Calculations on the gas-phase oxidative addition Ru(C2H5)Cp(CO) + HCl → RuH(C2H5)CpCl(CO) with PBE0-D3(BJ)//ωB97X-D3(BJ) (remark: the same calculation in ωB97M-V missed its lab check on activation energies) yield a H(TS) − H(separated reactants) at 298 K on the singlet (S = 0) surface of 29.6 kJ mol⁻¹.

Calculations on silicon interstitial in amorphous Ta2N (relaxation started from the biggest holes in the network, averaged over sites) with PBEsol on r²SCAN geometries (remark: not checked against measurements; a learned potential made the glass; the glass settled further at some sites) yield an E_sol vs. bulk Si of -0.72 eV.

With CCSD(T)//ωB97X-D3(BJ), we obtain for dissociative electron attachment to gas-phase InFI2 yielding F⁻ and InI2 (remark: not checked against measurements) a thermochemical threshold E_th(0 K) of 1.16 eV.

Calculations on the reaction O-H* + HfCl4 → O-HfCl3* + HCl (first ligand exchange) on hydroxylated cubic bixbyite Y2O3(111) with 3.1 bridging OH groups per nm² (surface supercell of 1.94 nm²) with HSE06-D3(BJ)//r²SCAN+rVV10 (remark: r2SCAN+rVV10 missed its lab check on barriers; a barrierless path may exist; a lower path may exist; other bonds change too; the saddle may be that of another motion) yield a reverse activation barrier measured from the adsorbed final state of 0.09 eV and an effective energy barrier including the desorption step (largest climb from any state to any later state) of 2.04 eV.

Calculations on gaseous GeCl3(OtBu) (name: (tert-butoxy)trichlorogermane) with binary-encounter-Bethe (BEB) theory on Hartree-Fock orbitals with an ωB97M-V threshold (remark: not checked against measurements) yield a 100 eV total electron ionisation (EI) cross-section of 22.1 Å², a 200 eV total electron ionisation (EI) cross-section of 17.6 Å², a 500 eV total electron ionisation (EI) cross-section of 10.3 Å² and a 1000 eV total electron ionisation (EI) cross-section of 6.23 Å².

With RPBE, we obtain for an adsorbed Ru monomer at a type-B step (triangular microfacet) on Cu(111) (remark: the adatom is metastable, as it's lower once it enters or rearranges the surface) a relative energy of the lower-edge step site (terrace = 0) of -0.878 eV.

With r²SCAN+rVV10, we obtain for HfO2:La,W (12.5 and 6.25 cat%, respectively) in the monoclinic P21/c phase (σ = 0, single SQS configuration, Hf26La4W2O64) (remark: not checked against measurements; the monoclinic phase is strongly distorted) an orientationally averaged ε_∞ of 4.64.

With DFT-r2SCAN, we obtain for the As–N complex (As_Si–N_O) in low quartz (SiO2) (defect charge of 0) (remark: such values missed their lab check) an initial-state O 1s core-level shift ΔE_B with respect to the perfect crystal for the atom at 3.2 Å from the defect centre of 0.09 eV, an initial-state O 1s core-level shift ΔE_B with respect to the perfect crystal for the atom at 3.3 Å from the defect centre of -0.27 eV, an initial-state O 1s core-level shift ΔE_B with respect to the perfect crystal for the atom at 3.4 Å from the defect centre of -0.30 eV, an initial-state Si 2p core-level shift ΔE_B with respect to the perfect crystal for the atom at 3.5 Å from the defect centre of 0.23 eV, an initial-state Si 2p core-level shift ΔE_B with respect to the perfect crystal for the atom at 3.6 Å from the defect centre of 0.26 eV and an initial-state O 1s core-level shift ΔE_B with respect to the perfect crystal for the atom at 3.7 Å from the defect centre of -0.11 eV.

With DFT-PBEsol, we obtain for the band of the torsion of CH3 bonded to Si (2 modes per cell) at the reacting site after the step C-H* + SiMe3(NMe2) → C-SiMe3* + HNMe2 on diamond(111) with one C–H bond at each surface C atom (simulation cell of 0.9 nm²) (remark: the product may have lower forms; less sure, as it couples to atoms that were held) an intensity-weighted harmonic frequency ΣI_iω_i/ΣI_i of 319 1/cm.

Calculations on the aqueous-phase attack of the NH2O⁻ ion that cleaves the Si–N bond of SiF3-N(SiH3)2 (a cluster representing silicon nitride) (plus 3 explicit H2O, etchant conc. 1 M, proceeding associatively) with PBE0-D3(BJ)/SMD//B3LYP-D4 (remark: this method missed its lab check) yield a reactant-complex free energy at 25 °C, referenced to the free reactants of 288.1 kJ mol⁻¹, a relative free energy ΔG of the adduct IM1 at 25 °C (separated reactants taken as zero) of -23.6 kJ mol⁻¹, a G_rel of the second TS (H transfer and Si–O bond formation, 25 °C, zero at the isolated reactants) of -10.7 kJ mol⁻¹, a second-intermediate free energy referenced to the free reactants (adduct, 25 °C) of -62.1 kJ mol⁻¹, a Gibbs energy ΔG of the Si–N bond-breaking transition state TS3 at 25 °C referenced to infinitely separated reactants of -39.8 kJ mol⁻¹ and a relative Gibbs energy of intermediate 3 (adduct, 25 °C, separated reactants = 0) of -82.2 kJ mol⁻¹.

Calculations on the gas-phase ion-pair formation e⁻ + ZrCl2(NEtMe) → ZrCl2⁻ + NEtMe⁺ (rearranged) + e⁻ with r²SCAN-D4//ωB97X-D3(BJ) (remark: not checked against measurements) yield a thermochemical threshold E_th(0 K) of 7.99 eV.

With transition-state theory on r²SCAN+rVV10, we obtain for the reaction SiH4(g) → SiH3* + H* (dissociative adsorption) at the two atoms of one dimer (bare Si and bare Si) on clean Si(001)-(2×1) with a single substitutional Ga in the top layer, at the nearest equivalent site not directly bonded to the reaction site (surface supercell of 2.36 nm²) (remark: this method missed its lab check on barriers) a log10 of the number of barrier crossings per second per free site from the gas at 1 Torr, 400 °C of 3.1, a log10 of the number of barrier crossings per second per free site from the gas at 1 Torr, 600 °C of 3.1, a log10 of the number of barrier crossings per second per free site from the gas at 1 Torr, 800 °C of 3.1, a log10 of the number of barrier crossings per second per free site from the gas at 1 Torr, 1000 °C of 3.2, a log10 of the rate coefficient in s⁻¹ for crossing the barrier out of the adsorbed state at 400 °C of 9.7 and a log10 of the rate coefficient in s⁻¹ for crossing the barrier out of the adsorbed state at 600 °C of 10.3.

Calculations on the reaction CH3CHCH* → CH2CHCH* + H* on Si-terminated NiSi2(111) with r²SCAN+rVV10//rev-vdW-DF2 (remark: not checked against measurements) yield a Δ_rE for separately adsorbed species of -0.04 eV.

With optB88-vdW//rev-vdW-DF2, we obtain for N2 on Ni-terminated delta-Ni2Si(100) (axes b < a < c) (remark: the same calculation in rev-vdW-DF2 missed its lab check) an adsorption energy E_ads (negative = bound) of -0.88 eV and a ΔE_f [NH3(g)/H2(g) reference] of 0.67 eV.

With r²SCAN+rVV10//rev-vdW-DF2, we obtain for the reaction 179/14 Ni2Si(s) + Ni(dmap)2(g) → 6/7 Ni31Si12(s) + 1/2 Si3N4(s) + SiO2(s) + 4 C(s) + 6 CH4(g) (dmap: 1-dimethylamino-2-propoxide) (remark: this method missed its lab check, putting depositions too far uphill) an electronic reaction energy ΔE_r of -9.88 eV, a ΔG_rxn (200 °C, each gas at 1 bar) of -13.60 eV, a ΔG_rxn (300 °C, each gas at 1 bar) of -14.26 eV and a ΔG_rxn (400 °C, each gas at 1 bar) of -14.91 eV.

Calculations on [Ru(H2O)6]³⁺(aq) + CH4N2O(aq) ⇌ [Ru(CH4N2O)(H2O)5]³⁺(aq) + H2O (ligand, in any protonation state: urea) with ωB97M-V/SMD//B3LYP-D4 with no outer waters (remark: this method missed its lab check; the method's mean absolute error on like measurements is 8.1 log units) yield a log K for binding at 25 °C of 3.9 and a ΔG° of reaction at 25 °C of -22.5 kJ mol⁻¹.

With rev-vdW-DF2, we obtain for the (CH3)2NNH2* fragmentation step giving N(CH3)2* + NH2* on an Ru(0001) slab (remark: not checked against measurements) a Δ_rE for separately adsorbed species of -1.45 eV.

With LAK on r²SCAN geometries, we obtain for an In atom (bonded to 5 O and 1 H; to 5 O without the defect; 2.18 Å from the defect) at interstitial H (charge -1; as H on metal; nearest metals In at 1.8 Å, In at 2.2 Å, In at 2.5 Å, In at 3.0 Å and In at 3.1 Å) in amorphous In-Ga mixed oxide with a molar In-to-Ga ratio of 3:1 (remark: such values missed their lab check, which had only other elements; a learned potential made the glass; usually not the lowest form at this charge) a ¹¹⁵In quadrupole coupling C_Q (eQV_zz/h) of 353 MHz.

With ωB97X-D3(BJ), we obtain for gaseous AlCl3(PMe3) (name: trichloro(trimethylphosphine)aluminium) a charge on the Al atom from Hirshfeld population analysis (HPA) of 0.32 e, a Hirshfeld charge on each Cl atom of -0.25 e and a Hirshfeld charge on the trimethylphosphine ligand of 0.43 e.

With HSE06 on r²SCAN geometries, we obtain for a Ga atom (bonded to 5 O; 2.83 Å from the defect) at an O vacancy holding one H (charge +1; as H on metal; the missing O was bonded to 3 Ga; nearest metals Ga at 1.8 Å, Ga at 2.3 Å, Ga at 2.8 Å, Ga at 3.0 Å and Ga at 3.1 Å) in amorphous In-Ga-Zn oxide (In:Ga:Zn = 1:4:1) (remark: such values missed their lab check; a learned potential made the glass) a ⁷¹Ga C_Q of -15.6 MHz.

With transition-state theory on CCSD(T)//PBE0-D3(BJ), we obtain for the gas-phase reaction Ir(allyl)(cod) + NH3 → Ir(NH2)(cod) + propene (cod: 1,5-cyclooctadiene) (remark: not checked against measurements; the saddle lies below the separated products; a species has a lower, rearranged form; the barrier from the reactants' complex may be much higher) a base-10 logarithm of the per-molecule reaction rate in s⁻¹ at 200 °C and p(co-reactant) = 100 Pa of -5.0, a base-10 logarithm of the per-molecule reaction rate in s⁻¹ at 300 °C and p(co-reactant) = 100 Pa of -3.7 and a base-10 logarithm of the per-molecule reaction rate in s⁻¹ at 400 °C and p(co-reactant) = 100 Pa of -2.9.

Calculations on Si on N's site in wurtzite GaN [P63mc] (charge -1, no free-carrier scattering, 1e20 defects/cm³, averaged over directions) with r²SCAN + T-matrix and Boltzmann transport (remark: this method missed its lab check on dopants that give free carriers; the defect's scattering is probably a little low; the change in the bonds probably reaches beyond the atoms calculated) yield a suppression of the phonon thermal conductivity at 300 K of 46 % and an extra thermal resistivity at T = 300 K of 3.5 m K/kW.

Calculations on HfO2 with the monoclinic P21/c structure and 12.5% cationic substitution by Te (σ = 0, single SQS configuration, Hf28Te4O64) with DFT-PBEsol (remark: not checked against measurements) yield an orientationally averaged ε_∞ of 5.27.

With PBEsol + Landauer transport, we obtain for the (40-43) twin boundary in WC-type WC (remark: the same calculation in r2SCAN missed its lab check on pure metals' clean boundaries) a resistance–area product (RA) of 4.59 fΩ m², a mean electron reflectivity of 58.4 % and a Landauer conductance divided by cross-sectional area of 0.1275 ×10¹⁵ S/m².

Calculations on gaseous Ni(CO)3(PF3) (name: tricarbonyl(trifluorophosphine)nickel) with binary-encounter-Bethe (BEB) theory on Hartree-Fock orbitals with an ωB97M-V threshold (remark: not checked against measurements; its ionization threshold is unsure; Hartree-Fock's electronic state may differ from DFT's) yield a maximum total electron ionization cross section σ_max of 15.3 Å² and an electron energy E_max at peak ionization cross section of 115 eV.

Calculations on a C dangling bond with three Si neighbors and an added H atom near the polar 4H-SiC/SiO2 interface (1.0 Å inside 4H-SiC from interface 2, SiO2/4H-SiC on the (000-1) C face) with DFT-r2SCAN (remark: one site in one model; shallow levels aren't counted; a lower structure may be missing) yield a lowest-energy charge state throughout the 4H-SiC gap of 0.00 e.

With DFT-r2SCAN, we obtain for InGaZnO4 (R3m) with Sn on 6.25% of the In sites (7.7×10²⁰ cm⁻³) (crystal with Ga and Zn in separate layers, periodic array of neutral dopants, at the undoped r2SCAN lattice, no spin-orbit coupling) (remark: the same calculation in HSE06 missed its lab check) a theoretical ΔE_g on doping (host-like band edges) of -0.082 eV.

With B2GP-PLYP-D3(BJ)//ωB97X-D3(BJ), we obtain for gaseous AlMe3(py) (name: trimethyl(pyridine)aluminium) (remark: not checked against measurements) a vertical ionisation energy (VIE) of 8.53 eV, an adiabatic ionization potential of 7.49 eV, an E(neutral) − E(anion) with both at the neutral equilibrium geometry of 0.22 eV, an electron affinity (adiabatic) of 0.68 eV and a vertical photodetachment energy of the anion of 0.90 eV.

With HSE06 on r²SCAN geometries, we obtain for a Zn atom (bonded to 4 O; 3.26 Å from the defect) at interstitial H (charge -1; as H on metal; nearest metals Ga at 1.6 Å, Zn at 2.4 Å, Ga at 3.0 Å, Ga at 3.2 Å and Zn at 3.3 Å) in amorphous Ga-Zn mixed oxide with a molar Ga-to-Zn ratio of 1:1 (remark: such values missed their lab check; a learned potential made the glass; usually not the lowest form at this charge) a C_Q (e²qQ/h) of ⁶⁷Zn of 19.3 MHz.

With RPBE on rescaled r²SCAN geometries, we obtain for an added fluorine atom in amorphous Ti42Si8N50 (in one cell, at the highest saddle of the easiest endless path, with nearby atoms Ti 2.01, Ti 2.03, Ti 2.07, N 2.30, Ti 2.49 Å away, without zero-point energy) (remark: not checked against measurements; a most stable site has a host atom moved to another place, and a lower one may have been missed; for H in metallic glasses such barriers are mostly above the measured ones; a learned potential made the glass) an activation barrier for diffusion of 2.09 eV.

With transition-state theory on rev-vdW-DF2//r²SCAN+rVV10, we obtain for the reaction BH* → B* + H* (decomposition of an adsorbed fragment; the group's H moves to a surface Si atom that is bonded to its site) bridging neighbouring atoms of two dimers in one row (Si and Si) on otherwise uncovered silicon (001) surface with 2×1 periodicity (surface supercell of 2.36 nm²) (remark: r2SCAN+rVV10 missed its lab check on barriers; a higher saddle may lie on the way; a spin crossing wasn't calculated; a state with two lone dangling bonds may have a lower, spin-polarized form; its electronic state is in doubt; the surface rearranged as it relaxed) a log10 k (k in s⁻¹) at 400 °C of 0.3, a log10 k (k in s⁻¹) at 600 °C of 3.4, a log10 k (k in s⁻¹) at 800 °C of 5.4 and a log10 k (k in s⁻¹) at 1000 °C of 6.7.

With PBE0-D3(BJ)//ωB97X-D3(BJ), we obtain for the gas-phase dissociation InMe(OAc) → In(OAc) + CH3 (remark: not checked against measurements) a bond dissociation energy D_0 of 0.75 eV.